CHCHCHCHCHC* dissociation into CHCHCH* and CHCHC* on the N/Ti-terminated TiN(100) surface
functional: r²SCAN+rVV10//rev-vdW-DF2
remark: the same calculation in rev-vdW-DF2 missed its lab check; the saddle has no imaginary mode on a rigid slab
energy barrier for the surface reaction from the adsorbed initial state: 1.84 eV

single Ti atom on unsupported 1H-phase MoSe₂ monolayer with one substitutional O at an upper-face Se site
functional: r²SCAN+rVV10
remark: not checked against measurements; assumes that the spin changes freely
trans-sheet penetration energy barrier measured from the deepest adsorption or binding site: 1.68 eV

BN (space group F-43m, cubic), B-site Ca at the (111) ISF, charge state -1
functional: PBEsol on r²SCAN geometries
remark: not checked against measurements
dopant segregation energy at the site closest to the fault plane, taken from the side of the polar fault with the lower dopant energy, negative values meaning segregation is favored: -0.902 eV

Pt2Mo-type VNi2 (space group Immm), r2SCAN structure, axes a < b < c
functional: LAK + Boltzmann transport with a constant mean free path
remark: the same calculation in r2SCAN missed its lab check; so anisotropic that a polycrystal's value can lie far from the mean
effective carrier density derived from the magnitude of the averaged Hall coefficient at 295 K: 18.2 ×10²² cm⁻³
Hall mobility per nanometre of carrier mean free path (T = 295 K): 0.492 cm2/V·s

gaseous TiCp(OH)3⁺, doublet, cation of: (cyclopentadienyl)trihydroxotitanium
functional: ωB97X-D3(BJ)
ZPE: 3.301 eV

Ir (space group Fm-3m, cubic), unsupported (110) film with a thickness of 1.09 nm, made, 8 layers of atoms, upper face decorated with ordered chlorine adatoms (9.5 nm⁻²), J ∥ [1-10], T = 300 K
functional: PBEsol on rescaled r²SCAN geometries
remark: not checked against measurements; functionals differ widely on its moments; the adsorbed atoms are so close that they probably repel and overlap
ballistic Landauer conductance per width: 21.2 G₀/nm
area-specific ballistic conductance G_bal/A: 1.51 ×10¹⁵ S/m²
ratio of ballistic conductance per cross-sectional area to that of the bulk: 0.740
conductivity relative to bulk at the same constant relaxation time: 0.506

elementary step C₂H₄* + * → CH₂CH* + H* on RuAl(100) with Al termination
functional: r²SCAN+rVV10//rev-vdW-DF2
remark: the same calculation in rev-vdW-DF2 missed its lab check
energy barrier for the surface reaction from the adsorbed initial state: 1.04 eV
ETS − E(gas-phase reactant): 0.23 eV

InGaZnO₄ (amorphous), Zn atom (bonded to 4 O; 3.67 Å from the defect) at an O vacancy (charge +2; the missing O was bonded to 1 Ga and 2 Zn; nearest metals Zn at 2.3 Å, Zn at 3.0 Å, Ga at 3.4 Å, Zn at 3.5 Å and Ga at 3.6 Å)
functional: r2SCAN
remark: not checked against measurements; a learned potential made the glass; includes a lasting rearrangement of the glass; without the cell's charged background, about 0.2 eV higher per unit of positive charge; with the core hole its sign may differ
initial-state Zn 1s core-level shift (CLS) from the mean Zn binding energy in the defect-free film: 0.42 eV
ΔEB(Zn 1s, initial state) with respect to the same site in the defect-free cell: -0.03 eV

fluorinated m-HfO₂(-111), F areal density 18.3 × 10¹⁴ cm⁻², top Hf atom (originally bonded to already come out onto the surface, 6.3 Å from its site, and has 6 F) carrying 1 dmae (the surface has 1 F fewer; dmae = 2-dimethylaminoethoxide), rebuilt surface structure, A_cell = 1.31 nm²
functional: r²SCAN+rVV10
remark: the surface has many rebuilt forms, and lower ones may exist; the surface is metastable, as it has a lower form
Bader charge of the Hf atom: 2.77 e
summed ligand Bader charge: -0.48 e
outward shift of the Hf atom: -1.17 Å
shortest hafnium–surface bond length: 2.08 Å
number of unbroken bonds between the Hf atom and the surface: 3

the gas-phase dissociation In(OEt)3 → In(OEt)2 + OEt
functional: ωB97M-V//ωB97X-D3(BJ)
remark: not checked against measurements; a structure keeps a stray imaginary mode
bond dissociation energy (BDE) at 0 K: 2.91 eV

TiOI₂ → TiOI + I (gas phase)
functional: B2GP-PLYP-D3(BJ)//ωB97X-D3(BJ)
remark: not checked against measurements
bond dissociation energy (BDE) at 0 K: 3.31 eV

reaction Ta((CH3)3CN)(N(CH3)2)3* → Ta((CH3)3CN)(CH3NCH2)(N(CH3)2)2* + H* on Si-terminated TaSi2(10-12)
functional: optB88-vdW//rev-vdW-DF2
remark: the same calculation in rev-vdW-DF2 missed its lab check
energy barrier for the surface reaction from the adsorbed initial state: 1.34 eV
ETS − E(gas-phase reactant): -1.06 eV

Mo (space group Im-3m, cubic), substitutional Fe (Mo site) at the 1/2⟨111⟩ dislocation of edge character, dislocation with b = 1/2⟨111⟩ lying along ⟨112⟩ in the (110) slip plane, defect–image distance 7.7 Å along the line
functional: RPBE on PBEsol geometries
remark: the same calculation in r2SCAN missed its lab check in other metals
Eb to the dislocation, positive if attractive: 0.88 eV

one H2O molecule on free-standing graphene with a six-atom hole (one ring) whose 6 rim atoms are replaced by N
functional: rev-vdW-DF2 on r²SCAN+rVV10 geometries
remark: r2SCAN+rVV10 missed its lab check on the few such cases measured; may not be converged; one such state, which may not be the lowest
energy relative to the free gas (dissociated and chemisorbed): -0.060 eV

zinc-blende-type Al₀.₇₅Sc₀.₂₅N alloyed with Gd at a cation fraction of 8.33%, σ = 0, single SQS configuration, Al₃₂Sc₁₂Gd₄N₄₈
functional: HSE06 on r²SCAN+rVV10 geometries
remark: not checked against measurements; 4f levels left out
valence-band maximum relative to that of the wurtzite phase, aligned at the anions: -0.07 eV
CBM relative to wurtzite CBM (aligned at the anions): -0.68 eV

Cl-loss channel forming TaHCl₃⁻ in DEA to gaseous TaHCl₄
functional: r²SCAN-D4//ωB97X-D3(BJ)
remark: not checked against measurements
0 K thermochemical limit for the reaction: 2.55 eV